DFT (PBEsol) run on rhodium (#225), interstitial S at the 1/2⟨110⟩ edge dislocation, b = 1/2⟨110⟩, line direction ⟨112⟩, slip plane (111), defect spacing of 9.3 Å along the line finished: distance from S to its nearest atom (in the bulk) = 2.12 Å, Löwdin charge of S (in the bulk) = 0.46 e